Calculated properties

* ZrS₂-supported SnSSe layer (S-Sn-Se bottom to top) in AbC BcA registry, sites lettered from the bottom, anions in capitals, strained to a common lattice: rev-vdW-DF2 with spin-orbit coupling (remark: not checked against measurements) valence band maximum at the Γ point with respect to the top-surface vacuum level -5.869 eV, contribution of layer 1 from the bottom to the valence band maximum 0.00 %, contribution of layer 2 from the bottom to the valence band maximum 100 %, CB edge position (M point) vs. top vacuum level -5.337 eV, layer-projected weight of the conduction band minimum (CBM) on layer 1 from the bottom 37 %, layer-projected weight of the conduction band minimum (CBM) on layer 2 from the bottom 63 %
* a bilayer of GaSe-type Ga2SSe (Se-Ga-Ga-S from the bottom) on ZrS2 in AbC AbbA stacking, sites lettered from the bottom, anions in capitals, strained to a common lattice: rev-vdW-DF2 (remark: not checked against measurements) valence band edge Ev relative to the vacuum above the top surface -6.239 eV, conduction band minimum relative to the top vacuum level -5.637 eV